Simulation summary

α-Al2O3 [R-3c], Zr on Al's site, charge -1, spin 1, about C3 symmetry, nucleus: Al with 6 O at 1.84 to 1.97 Å, 4.76 Å from the atom with the most spin, mean of 3 alike | r²SCAN on HSE06 geometries | Voronoi spin population of the atom: 0.002 electrons
Mo(CO)6 adsorbed on Mo(110) with an O precoverage of 11.4 nm⁻², 1.75 nm² surface supercell | r²SCAN+rVV10//rev-vdW-DF2 (remark: the same calculation in rev-vdW-DF2 missed its lab check on clean surfaces; the layer rearranges into a higher form than its reference, and a lower one may exist; the layer has a lower arrangement that the search missed) | adsorption energy ΔE_ads (exothermic negative): -1.76 eV | ΔE_ads relative to the clean surface (positive = weaker adsorption): 3.50 eV
*Ta(C2H4)Cl4 → *TaCl4 + *C2H4 on the Al-terminated (110) facet of Al3Ta | rev-vdW-DF2 (remark: this method puts whole depositions too far uphill; the program warned about an electronic state) | ΔE_rxn (species adsorbed separately): -0.39 eV
gaseous Pt(CO)2(NCMe)⁻, doublet, in loosely held pieces, anion of: (acetonitrile)dicarbonylplatinum | ωB97X-D3(BJ) | minimum internuclear distance r_min(Pt–C): 1.886 Å | r(Pt-N): 6.025 Å